r²SCAN gives PaRhAl₅ (space group P4/mmm, tetragonal) a bulk modulus B0 of 116 GPa. r²SCAN+U gives Cr₂GeSeO₈ (space group Cmmm, orthorhombic) a bulk modulus B0 of 231 GPa. r²SCAN+rVV10 predicts that YCuW₂O₈ (space group P2/c, monoclinic) has a bulk modulus B0 of 108 GPa. r²SCAN+rVV10 predicts that CdIn4As4Se (space group R3m) has a bulk modulus B0 of 59 GPa. r²SCAN+rVV10 predicts that Sr₂Sn (space group Pnma, orthorhombic) has a bulk modulus B0 of 28 GPa. r²SCAN+rVV10 predicts that Ca3YTi4O12 (space group Pm) has a bulk modulus B0 of 197 GPa. PBEsol predicts that WC-type HfS has a bulk modulus B0 of 165 GPa. r²SCAN gives WFe₂₂B₆ (space group F-43m, cubic) a bulk modulus B0 of 184 GPa. r²SCAN+U gives PbMg₃₀FeO₃₂ (space group P4/mmm, tetragonal) a bulk modulus B0 of 162 GPa. r²SCAN predicts that TiMoN₂ (space group P6₃/mmc, hexagonal) has a bulk modulus B0 of 323 GPa. r²SCAN gives ordered In₀.₅GaAl₀.₅O₃ (space group C2/c, monoclinic) a bulk modulus B0 of 182 GPa. r²SCAN+rVV10 gives γ-CsPbI₃ (space group Pnma, orthorhombic) a bulk modulus B0 of 15 GPa. In the lab, CsPbI3 (Pnma) shows a bulk modulus of 27.7 GPa (orthorhombic Pnma, 298 K, synchrotron XRD).